Calculated properties

Calculations on NaCa2Ga2N2F (I4/mmm) (species: N2) with r²SCAN yield a ΔE for N<sub>2</sub> release of 2.38 eV per molecule and a weight fraction released as N<sub>2</sub> in the first step of 7.3 %.